When a lead dopant on a tantalum site in ordered Nb$_{0.5}$Ta$_{0.5}$Si (Pmm2) (substitution level 1/8) is calculated with PBEsol, the lattice parameter a is 3.198 Å, the b is 4.027 Å, the cell length c is 4.944 Å, the average distance from the dopant site to its 12 nearest neighbors is 2.927 Å and the ΔV$_{atom}$/V$_{atom}$ is 1.943 %. When a chlorine dopant on an oxygen site (site 2 of 4) in ordered Si$_{0.25}$Ge$_{0.75}$O$_2$ (C2) (6.25% Cl doping) is calculated with PBEsol, the lattice parameter a is 7.128 Å, the b is 7.287 Å, the cell length c is 7.562 Å, the average distance from the dopant site to its 2 nearest neighbors is 2.501 Å and the ΔV$_{atom}$/V$_{atom}$ is 11.73 %. When an indium dopant on a tin site in chalcopyrite BeSnAs$_2$ (10% In doping) is calculated with r²SCAN, the lattice parameter a is 5.614 Å, the cell length c is 11.27 Å, the average distance from the dopant site to its 4 nearest neighbors is 2.621 Å and the ΔV$_{atom}$/V$_{atom}$ is -0.152 %. We ran PBEsol on ordered PbSe$_{0.6}$Te$_{0.4}$ (C2/m) and found that its lattice parameter a is 14.61 Å, its b is 4.405 Å, its cell length c is 10.77 Å, its theoretical density is 8.415 g/cm^3, its ⟨d$_{NN}$⟩ is 3.075 Å and its conventional unit-cell parameter β is 119.5 °. When Cd$_3$SeTe$_2$ (P3m1) is calculated with r²SCAN, the lattice parameter a is 4.537 Å and the cell length c is 22.28 Å. We ran PBE on ordered AlTe$_{0.5}$Se$_{0.25}$S$_{0.25}$ (Pm) and found that its lattice parameter a is 6.152 Å, its b is 3.971 Å and its cell length c is 9.543 Å. We ran PBE+D3(BJ) on a tantalum dopant on a molybdenum site in NbMoSe$_4$ (P-6m2) (substitution level 1/4) and found that its lattice parameter a is 3.377 Å, its cell length c is 12.22 Å, its average distance from the dopant site to its 6 nearest neighbors is 2.571 Å and its ΔV$_{atom}$/V$_{atom}$ is 0.544 %. When Si substituting for Al in AlN (Fm-3m) (1 in 16) is calculated with PBE, the lattice parameter a is 4.082 Å, the average distance from the dopant site to its 6 nearest neighbors is 2.043 Å and the ΔV$_{atom}$/V$_{atom}$ is 1.140 %. When a germanium dopant on a titanium site in TiO$_2$ (titanium dioxide) (Fd-3m) (substitution level 1/8) is calculated with r²SCAN, the lattice parameter a is 8.310 Å, the average distance from the dopant site to its 4 nearest neighbors is 1.738 Å and the ΔV$_{atom}$/V$_{atom}$ is -1.791 %. When CdSiCl$_6$ (R3) is calculated with rev-vdW-DF2, the lattice parameter a is 6.306 Å, the cell length c is 16.99 Å, the theoretical density is 3.007 g/cm^3, the ⟨d$_{NN}$⟩ is 2.292 Å and the average layer spacing d$_{avg}$ is 5.664 Å. We ran PBEsol on AlSnN$_2$Br (I-4m2) and found that its lattice parameter a is 3.696 Å, its cell length c is 11.34 Å, its theoretical density is 5.440 g/cm^3, its ⟨d$_{NN}$⟩ is 2.031 Å and its min. internuclear distance is 1.810 Å. When ordered Ta$_{0.5}$Nb$_{0.5}$Al$_3$ (C2/m) is calculated with PBEsol, the lattice parameter a is 9.360 Å, the b is 3.830 Å and the cell length c is 7.659 Å. We ran PBE on a (001)-cut slab of NiH (nickel hydride) (thickness ≈ 9 Å) and found that its lattice parameter a is 2.631 Å and its z$_{max}$ − z$_{min}$ of the atomic positions is 7.777 Å. When HfSeTe (P3m1) is calculated with PBE+D3(BJ), the lattice parameter a is 3.793 Å, the cell length c is 6.375 Å, the theoretical density is 8.052 g/cm^3, the ⟨d$_{NN}$⟩ is 2.732 Å and the average layer spacing d$_{avg}$ is 6.375 Å. We ran PBE on an aluminum dopant on a germanium site (site 2 of 3) in ordered Sn$_{0.5}$Ge$_{1.5}$SiN$_4$ (Pm) (substitution level 1/6) and found that its lattice parameter a is 7.942 Å, its b is 3.103 Å, its cell length c is 8.120 Å, its average distance from the dopant site to its 4 nearest neighbors is 1.840 Å and its ΔV$_{atom}$/V$_{atom}$ is 0.500 %. When a lithium dopant on a beryllium site (site 3 of 3) in Be$_3$Te$_2$S (Cc) (substitution level 1/18) is calculated with r²SCAN, the lattice parameter a is 6.643 Å, the b is 11.56 Å, the cell length c is 6.626 Å, the mean distance between the dopant and the closest atom is 2.256 Å and the ΔV$_{atom}$/V$_{atom}$ is 1.074 %.